DFT results

At the PBE+D3(BJ) level, Sb incorporated on the Sn sublattice (Sb(Sn)) in SnPtTe4 in P2/m (substituted fraction x = 1/4) shows a substitution energy of 0.42 eV.

At the DFT (LDA) level, an ultrathin sheet of Nb2CS2 shows a density of states within about 0.4 eV of the Fermi level of 0.310 states/eV per atom.

At the DFT (LDA) level, a NaInSe2(11-20) slab in R-3m (film thickness 4.0 Å) (remark: doubtful: it includes the strain energy of another functional's geometry) shows a surface energy of 0.38 J/m².

At the DFT (LDA) level, P incorporated on the C sublattice (P(C)) (site 2 of 6) in TiSiC2 in P3m1 (substituted fraction x = 1/24) (remark: doubtful: the moment doesn't fit the electron count, so bands are partly filled on this k-mesh) shows a calculated widest gap near the Fermi level of 0.751 eV and a calculated gap between filled and empty levels of 0.000 eV.